First-principles data

AlLiB4C4 [Cmce, orthorhombic] by r2SCAN meta-GGA => net moment 0.00 μB per atom
AlSiO2(BO3) [Pca21] by r2SCAN+rVV10 => energy of formation -2.97 eV per atom
AlRhSr [P-62m, hexagonal] by r2SCAN meta-GGA => energy of formation -0.48 eV per atom
BiY2SrSe6 [Pc, monoclinic] by r2SCAN meta-GGA => net moment 0.00 μB per atom
Co2Sb2Se5 [Pmn21, orthorhombic] by r2SCAN+rVV10 => density 6.60 g/cm³, energy above competing phases 38 meV/atom, cohesive energy 3.52 eV/atom, states at Fermi level 0.19 per eV per atom
Mn7V2Nb3 (10-11) [R3m, rhombohedral] by r2SCAN meta-GGA => surface energy 2.29 J/m²
V7Ti4MgO16 (0001) [R-3m, rhombohedral] by r2SCAN+U => surface energy 1.77 J/m²
FePd6 [C2/m] by r2SCAN meta-GGA => bulk modulus 185 GPa
In2CrTe6 [P2/m] by r2SCAN+rVV10 => net moment 0.00 μB per atom
Co2MgS4 [Fd-3m, cubic] by r2SCAN meta-GGA => shear modulus 46.9 GPa, Young's modulus 123 GPa
NbBiSb2Te6 [P1, triclinic] by r2SCAN+rVV10 => density 6.73 g/cm³, energy above competing phases 33 meV/atom, cohesive energy 3.25 eV/atom, states at Fermi level 0.11 per eV per atom
CrMgS2 [C2/c, monoclinic] by r2SCAN meta-GGA => volume 17.3 Å³ per atom